We ran r²SCAN+rVV10 on the cubic Ca(111)/trigonal BaMg2As2(0001) interface (remark: this method failed a lab check: work of separation) and found that its W_sep is 0.966 J/m^2. We ran r²SCAN+rVV10 on the cubic VN(100)/trigonal MgAl2C2(0001) interface (remark: this method failed a lab check: work of separation) and found that its W_sep is 1.58 J/m^2. When Zn2SiO4 phase IV is calculated with HSE06, the n-type Fermi surface complexity factor N_v*K* from HSE06 is 1, the HSE06 electron effective mass along the lightest direction is 0.37 m0, the largest principal electron effective mass (HSE06) is 0.41 m0, the minimum vertical separation between the two lowest conduction bands near the CBM (HSE06) is 1.57 eV, the assured HSE06 conduction-band complexity factor is 1 and the assured electron DOS mass m_de calculated with the HSE06 hybrid functional is 0.38 m0. We ran r²SCAN+rVV10 with HSE06 band edges on Au(111) deposited on Ca-ended CaSnO3(010) and found that its electron injection barrier is 1.78 eV. We ran r²SCAN+rVV10 on the cubic SrTe(100)/hexagonal MoSe2(0001) interface and found that its W_sep is 0.328 J/m^2, its minimum interfacial distance is 3.52 Å and its interface dipole is -0.205 eV. We ran r2SCAN on orthorhombic NiCuAl (Cmcm) and found that its r²SCAN adhesion energy per unit area on zinc (0001) is 2.00 J/m^2 and its r2SCAN wetting ratio with Zn(0001) is 2.572. When tetragonal BaTiO3(110) grown on rhombohedral B(11-20) is calculated with r²SCAN+rVV10 with HSE06 band edges, the valence band offset ΔE_v (positive if lower in the substrate) is -3.92 eV and the conduction band offset ΔE_c (positive if lower in the substrate) is -2.69 eV. When orthorhombic Rh2B (Pnma) is calculated with r2SCAN, the bulk modulus K is 229 GPa. We ran r²SCAN+rVV10 with HSE06 band edges on I-42d CuAlS2(110) on R-3c LaAlO3(11-20) and found that its valence band offset ΔE_v (positive if lower in the substrate) is 2.50 eV and its conduction band offset ΔE_c (positive if lower in the substrate) is 0.390 eV. We ran r²SCAN+rVV10 on P63/mmc WSe2(0001) on Fm-3m Li2Se(111) and found that its W_sep is 0.297 J/m^2, its minimum interfacial distance is 2.96 Å and its interface dipole is 0.0698 eV. When Al0.0625Ga0.9375N/In0.1875Al0.5Ga0.3125N on GaN(10−10) is calculated with HSE06 with spin–orbit coupling, the conduction band offset ΔE_c (positive if lower in the first layer) is -0.0512 eV, the computed band gap of the first layer is 3.32 eV and the computed band gap of the second layer is 3.41 eV. We ran r²SCAN+rVV10 on the orthorhombic V2C(010)/cubic Cu(111) interface and found that its W_sep is 3.65 J/m^2, its minimum interfacial distance is 2.03 Å and its interfacial contact potential is -1.36 eV. We ran r²SCAN+rVV10 with HSE06 band edges on cubic GeTe(110) grown on cubic La2Zr2O7(110) and found that its valence band offset ΔE_v (positive if lower in the substrate) is 3.33 eV and its conduction band offset ΔE_c (positive if lower in the substrate) is -1.94 eV. When an orthorhombic AuSn4(110)/hexagonal CuI(10-10) Schottky contact is calculated with r²SCAN+rVV10 with HSE06 band edges (remark: this method failed a lab check: a barrier's change between two metals on one substrate), the electron injection barrier is 1.83 eV and the hole injection barrier is 0.766 eV. When Ni(001) deposited on polar orthorhombic hafnia-structured HfO2(100) is calculated with r²SCAN+rVV10, the interfacial separation is 1.53 Å. We ran r2SCAN on TiBe (Pm-3m) and found that its heat of formation is -0.16 eV per atom. When cubic ZnTe(110) grown on cubic Cu2O(110), coincidence cell 2 is calculated with r²SCAN+rVV10 with HSE06 band edges, the valence band offset ΔE_v (positive if lower in the substrate) is -0.0836 eV and the conduction band offset ΔE_c (positive if lower in the substrate) is -0.00175 eV. When the Sb2Te2Se/PtTeS vdW heterojunction is calculated with r²SCAN+rVV10 (remark: unreliable, as it has next to no gap), the interfacial binding energy (E_b) is 16.9 meV Å⁻², the interlayer spacing is 3.30 Å and the interface dipole is -0.536 eV. When a hexagonal Hf(0001)/orthorhombic PbZrO3(100) Schottky contact is calculated with r²SCAN+rVV10 with HSE06 band edges (remark: this method failed a lab check: a barrier's change between two metals on one substrate), the electron injection barrier is 1.56 eV and the hole injection barrier is 1.97 eV. We ran HSE06 on triclinic In(SeO3)(OH) (P-1) and found that its computed VBM–CBM gap is 5.25 eV. We ran r²SCAN+rVV10 with HSE06 band edges on Im-3m Nb(111) on P-3m1 Pr2O2Se(0001) (remark: this method failed a lab check: a barrier's change between two metals on one substrate; 4f levels left out) and found that its electron injection barrier is 0.807 eV and its hole injection barrier is 2.20 eV. When WTeSe on Mo0.5W0.5S2 is calculated with r²SCAN+rVV10, the interfacial binding energy (E_b) is 17.7 meV Å⁻², the interlayer spacing is 3.48 Å and the interface dipole is -0.0130 eV. We ran r²SCAN+rVV10 with HSE06 band edges on a cubic Pt(100)/orthorhombic RuP2(101) Schottky contact (remark: this method failed a lab check: a barrier's change between two metals on one substrate) and found that its electron injection barrier is 0.635 eV and its hole injection barrier is 0.411 eV. We ran r²SCAN+rVV10 with HSE06 band edges on trigonal Te(10-10) grown on cubic ZnTe(110) and found that its valence band offset ΔE_v (positive if lower in the substrate) is 0.149 eV and its conduction band offset ΔE_c (positive if lower in the substrate) is -1.47 eV.